{"formula": "bare amorphous InGaZnO4", "case": "C atom (bonded to 3 C and Pt) of intact adsorbed Pt(MeCp)Me3, coverage 0.86 per nm²", "xc": "HSE06 ΔSCF on r2SCAN+rVV10 geometries", "remark": "not checked against measurements; one small patch, and a learned potential made the glass", "core-level C 1s binding-energy shift (relative to C bonded to 3 C and Pt in gaseous Pt(MeCp)Me3) [eV]": 0.57}
{"formula": "alpha-aluminum(III) oxide", "case": "arsenic atom occupying an oxygen lattice site, charge -1", "xc": "r2SCAN", "avg. Bader charge (2 Al sites, 2.1 Å from defect center) [e]": 2.43, "avg. Bader charge (2 Al sites, 2.2 Å from defect center) [e]": 2.45, "avg. Bader charge (6 O sites, 2.8 Å from defect center) [e]": -1.68, "avg. Bader charge (4 O sites, 2.9 Å from defect center) [e]": -1.69, "Bader partial charge q on one oxygen atom lying 3.0 Å from the defect center [e]": -1.69}
{"formula": "a-InGaZnO (In:Ga:Zn = 3:2:1)", "case": "Ga atom (bonded to 4 O; 2.41 Å from the defect) at interstitial H (charge +1; as a hydroxyl; nearest metals Ga at 2.4 Å, In at 2.6 Å, In at 2.9 Å, In at 2.9 Å and In at 3.1 Å)", "xc": "HSE06 on r2SCAN geometries", "remark": "such values missed their lab check; a learned potential made the glass; includes a lasting rearrangement of the glass", "quadrupole interaction constant C_Q of the ⁷¹Ga nucleus [MHz]": 20.9}
{"formula": "gallium mononitride (GaN)", "sg": "P6_3mc, #186", "case": "I2-type BSF on (0001), repeated every 52 Å", "xc": "r2SCAN", "remark": "not checked against measurements", "calculated energy gap Eg of the pristine crystal (no fault) [eV]": 2.367}
{"formula": "Si(100)-(2×1), with one Cl on each dimer atom", "case": "etch step (*Ge)SiCl3 + Cl(g) → *Ge• + SiCl4(g) (Cl• breaking the last Si-Ge back bond, from the Si side; once the site has reacted with 2 Cl2; Ge in place of two of the site's Si neighbours), 1.18 nm² cell", "xc": "transition-state theory on HSE06-D3(BJ)//r2SCAN+rVV10 with a ωB97M-V cluster correction", "remark": "r2SCAN+rVV10 missed its lab check on barriers; includes the strain of a crowded layer; semilocal DFT tends to lower or remove radicals' barriers", "base-10 logarithm of the forward rate constant in s⁻¹ at 25 °C, with the adsorbed state as the initial state": 2.1, "base-10 logarithm of the forward rate constant in s⁻¹ at 250 °C, with the adsorbed state as the initial state": 6.6}
{"formula": "the Si adatom on Si-terminated C40 TaSi2(10-11)", "case": "top atoms shifted to the lowest form found in the cut's own cell", "xc": "r2SCAN + transition-state theory with r2SCAN vibrations", "remark": "this method missed its lab check on pure metals' adatoms", "log10 of the defect diffusivity along [010] in cm²/s at 300 °C": -6.6, "base-10 logarithm of the surface mass-transport coefficient δD in cm³ s⁻¹ in the [010] direction at 100 °C, stoichiometric material": -19.8, "base-10 logarithm of the surface mass-transport coefficient δD in cm³ s⁻¹ in the [010] direction at 300 °C, stoichiometric material": -16.5, "base-10 logarithm of the surface mass-transport coefficient δD in cm³ s⁻¹ in the [010] direction at 400 °C, stoichiometric material": -15.6}
{"formula": "layered hexagonal (held flat) Al0.67Sc0.33N with P on 8.33% of the anion sites", "case": "stress-free, one quasi-random Al32Sc16P4N44 cell", "xc": "r2SCAN+rVV10", "mean Bader charge on Al atoms [e]": 2.49, "mean Bader charge on Sc atoms [e]": 1.84, "mean Bader charge on N atoms [e]": -2.31, "mean Bader charge on P atoms [e]": -1.98}
{"formula": "layered hexagonal phase of AlN with a lanthanum cation fraction of 8.33%, constrained to stay flat", "case": "clamped to the wurtzite phase's (0001) plane at +3% biaxial strain, one quasi-random Al44La4N48 cell", "xc": "r2SCAN+rVV10", "effective coordination number of aluminum": 3.8, "average bond length of Al [angstrom]": 1.892, "effective coordination number of lanthanum": 4.6, "average bond length of La [angstrom]": 2.299, "effective coordination number of nitrogen": 3.6, "average bond length of N [angstrom]": 1.893}
{"formula": "reaction Ti(NH3)CpCl3* → Ti(NH3)CpCl2* + Cl* on N/Ti-terminated TiN(100)", "xc": "rev-vdW-DF2", "TS Ti···Cl distance (bond cleavage) [angstrom]": 3.50, "transition-state imaginary-mode wavenumber with immobile slab atoms, sign dropped [cm-1]": 55, "Bader charge on the adsorbate in the transition state (net) [e]": -0.95, "zero-point energy correction to the forward activation energy [eV]": -0.03}
{"formula": "hafnium(IV) oxide (HfO2)", "sg": "P2_1/c, #14", "case": "(-111) facet, baddeleyite structure, axes a < b < c, β = 100°, 15.7 Å slab, relaxed in the 1×1 cell, cut between atomic planes 0.67 Å apart, with O outermost on both sides, for the outermost O atom", "xc": "r2SCAN", "outward displacement from the ideal bulk position [angstrom]": 0.00, "lateral atomic relaxation from the bulk-truncated position [angstrom]": 0.13, "net Bader charge [e]": -1.21, "nearest O–Hf separation [angstrom]": 1.971}
{"formula": "α-quartz SiO2", "sg": "P3221", "case": "As on Si's site next to interstitial O, charge +1, atom: As with 4 O at 1.67 to 1.73 Å, part of the defect", "xc": "r2SCAN", "net Bader charge on As in the ground state [e]": 2.79}
{"formula": "perovskite SrTiO3 with 1 Y for Ti and 1 Nb for Ti in 4 formula units", "case": "lowest arrangement found, stress-free, space group P1, pseudocubic axes a ≤ b ≤ c, single domain at 0 K and fixed strain", "xc": "LDA", "remark": "the same calculation in r2SCAN+rVV10 missed its lab check; the cell is polar, so this may be a frozen ferroelectric's response; omits the quantum motion that keeps real SrTiO3 non-polar", "lowest eigenvalue of ε(0)": 33.5, "middle eigenvalue of ε_static": 43.1, "largest eigenvalue of the static dielectric tensor": 61.5}
{"formula": "gas-phase dissociative electron attachment e⁻ + Sn(OH)(acac) → Sn(acac)⁻ + OH", "case": "acac: acetylacetonato", "xc": "ωB97M-V//ωB97X-D3(BJ)", "remark": "not checked against measurements; a ground state's spin is unsure", "thermochemical onset at 0 K [eV]": 3.68}
{"formula": "(OH + H)/Si0.5Ge0.5(100) (Si–OH and Ge–H on each dimer, alternate sides of the row)", "case": "C atom (in CO2; bonded to 2 O, and to Ge of the surface) of reacted CO2 (inserted into a surface Ge-Si bond), coverage 0.82 per nm²", "xc": "r2SCAN ΔSCF on r2SCAN+rVV10 geometries", "remark": "one random arrangement of the alloy; other products may be lower; less sure, as electrons probably drifted into a level that the hole pulls down", "C 1s core ionization energy (relative to the vacuum level of the surface with no adsorbate, calibrated using one experimental peak) [eV]": 291.87}
{"formula": "the gas-phase addition WOF4 + HCl → W(OH)ClF4", "xc": "ωB97X-D3(BJ)", "Hirshfeld charge on W in the product [e]": 0.89}
{"formula": "zinc monoxide (ZnO)", "case": "magnesium atom occupying a zinc lattice site, neutral", "xc": "r2SCAN", "separation between the magnesium atom and each of its 4 nearest oxygen atoms [angstrom]": 1.96, "k_stretch(Mg–O) for the 4 nearest O atoms [eV/Å²]": 6.7}
{"formula": "t-phase (P42/nmc) ZrO2 with Ge dopants on 3.12% of cation sites and non-charge-compensating vacancies on 1.56% of O sites", "case": "stress-free, one quasi-random Zr31GeO63 cell", "xc": "PBEsol", "remark": "the same calculation in r2SCAN+rVV10 missed its lab check", "relative energy with respect to the ferroelectric Pca2_1 phase [meV per formula unit]": 9.5}
{"formula": "Co", "sg": "P63/mmc", "case": "free-standing 0.49 nm thick (11-20) film, 4 atomic layers, 300 K, current along [1-100]", "xc": "RPBE on rescaled PBEsol geometries", "remark": "not checked against measurements", "conductance per unit width in the ballistic limit [G₀/nm]": 6.66, "ballistic conductance per unit cross-sectional area [×10¹⁵ S/m²]": 1.03, "ballistic conductance per unit area normalised by its bulk value": 0.991, "ratio of electrical conductivity to that of the bulk for a common constant relaxation time": 1.07, "G↑/(G↑ + G↓) in the ballistic limit (↑ = majority spin) [%]": 53}
{"formula": "cadmium(II) telluride (CdTe)", "sg": "F-43m, #216", "case": "in tension along [110], other stresses relaxed", "xc": "r2SCAN", "volumetric strain at a tensile strain of 26.2% [%]": -3.2, "volumetric strain at a tensile strain of 27.5% [%]": -4.5}
{"formula": "gaseous boron trichloride (BCl3)", "case": "Cl atom (bonded to B; one of 3 alike), isolated molecule", "xc": "r2SCAN on r2SCAN+rVV10 geometries", "Cl Bader charge (ground state) [e]": -0.69, "Cl Bader charge (core-hole state, incl. hole charge) [e]": 0.07}
{"formula": "Σ55 (9-52)[11-2] symmetric tilt grain boundary in fcc Al", "xc": "PBEsol", "remark": "not checked against measurements", "work of separation [J/m^2]": 1.80}
{"formula": "Ru–Au pair (neutral atoms, isolated)", "case": "lowest electronic state found, positive if the Au end is positive", "xc": "scalar-relativistic r2SCAN", "electric dipole moment at an internuclear distance of 0.9 Å [D]": -0.85, "electric dipole moment at an internuclear distance of 1 Å [D]": -0.74, "electric dipole moment at an internuclear distance of 1.1 Å [D]": -0.84, "electric dipole moment at an internuclear distance of 1.2 Å [D]": -1.42, "electric dipole moment at an internuclear distance of 1.3 Å [D]": -1.85, "electric dipole moment at an internuclear distance of 1.4 Å [D]": -0.57}
{"formula": "amorphous Si3N4 with 4.3 NH2 and 4.3 NH per nm²", "case": "reaction N-H* + HfCp(NMe2)3 → N-Hf(C5H5)(NMe2)2* + HNMe2 (HfCp(NMe2)3 = (cyclopentadienyl)tris(dimethylamido)hafnium) at a full inhibitor layer of butylamine (bound by BuNH2 → C4H11N*; 1.7 per nm²), less one molecule per cell,, 1.16 nm² cell, gas at 10 Pa", "xc": "transition-state theory on optB88-vdW//r2SCAN+rVV10", "remark": "not checked against measurements; a spectator ligand has slipped on or left its metal; its edge-sharing tetrahedra may be unusually reactive; one patch of a glass that a learned potential made; the slab has a lower form; with estimated vibrations", "lg(r_net / s⁻¹) per site, competing pathways excluded, T = 150 °C": -1.4, "lg(r_net / s⁻¹) per site, competing pathways excluded, T = 250 °C": -1.2, "lg(r_net / s⁻¹) per site, competing pathways excluded, T = 350 °C": -1.8}
{"formula": "SiMe3(OH) adsorbed on bare cubic TaN(100), distorted", "case": "coverage 0.65 per nm², reacted: split into SiC3H9 (on N) and OH (on Ta), 1 Si-O bond opened", "xc": "rev-vdW-DF2", "remark": "the same calculation in r2SCAN+rVV10 missed its lab check; the thin slab distorts; the surface is metastable, as it has a lower form; other products may be lower", "energy change on reactive adsorption of the gas-phase molecule (negative if exothermic) [eV]": -1.26}